DFT results

crystal & system & theory & remark & result \\
\hline
atomic Cl adsorbed on Al-terminated D023-ZrAl3(110) & - & optB88-vdW//rev-vdW-DF2 & the same calculation in rev-vdW-DF2 missed its lab check & adsorption energy (negative if bound) -4.09 eV; formation energy (against HCl(g) and H2(g)) -1.89 eV \\
HCHO adsorbed on Ir(111) precovered with 7.8 Cl per nm² & 1.03 nm² cell & rev-vdW-DF2 & this method missed its lab check on clean surfaces; the layer rearranges into a higher form than its reference, and a lower one may exist; an adsorbed state may be short-lived; the search may have missed a lower arrangement of the layer & adsorption energy (negative if bound) -0.36 eV; change in adsorption energy from the clean surface (positive if weaker) 0.72 eV \\
SiH2I2 adsorbed on Co/Si-terminated CoSi(100) precovered with 3.2 Me-amd per nm² & 1.56 nm² cell, Me-amd: N,N'-dimethylacetamidinate & r2SCAN+rVV10//rev-vdW-DF2 & the same calculation in rev-vdW-DF2 missed its lab check on clean surfaces; it may split as it lands; the layer has a lower arrangement that the search missed; the slab's lower magnetic state isn't used & adsorption energy (negative if bound) -0.62 eV \\
(CH3)3CNH2 adsorbed on Ru(0001) precovered with hexafluoroacetylacetonate at 1.3 per nm² & 1.59 nm² cell, hfac: hexafluoroacetylacetonate & RPBE//rev-vdW-DF2 & the same calculation in rev-vdW-DF2 missed its lab check on clean surfaces & adsorption energy (negative if bound) -0.47 eV \\
Ti(N(CH3)2)2Cl2 adsorbed on Si-terminated C54-TiSi2(111) precovered with 8.8 Cl per nm² & supercell area of 1.36 nm² & RPBE//rev-vdW-DF2 & the same calculation in rev-vdW-DF2 missed its lab check on clean surfaces; the surface itself rearranges; the layer rearranges into a lower form than its reference; the search may have missed a lower arrangement of the layer; may include a further rebuilding of the surface & adsorption energy (negative if bound) 0.39 eV \\
MgCp2 adsorbed on α-cristobalite SiO2(101) with 4.9 F per nm² & intact molecule, surface coverage 0.61 nm^-2 & r2SCAN+rVV10 & not checked against measurements & adsorption energy (negative if bound) -0.46 eV \\
Mo(acac)3 on Mo(110) with 9.1 preadsorbed O atoms per nm² & 1.75 nm² cell, acac: acetylacetonate & r2SCAN+rVV10//rev-vdW-DF2 & the same calculation in rev-vdW-DF2 missed its lab check on clean surfaces & adsorption energy (negative if bound) -4.73 eV; change in adsorption energy from the clean surface (positive if weaker) 2.56 eV \\
N2H4 adsorbed on Cl-terminated Si(111), with one Cl on each top Si atom & intact molecule, surface coverage 0.87 nm^-2 & RPBE-D3//r2SCAN+rVV10 & not checked against measurements & adsorption energy (negative if bound) -0.20 eV \\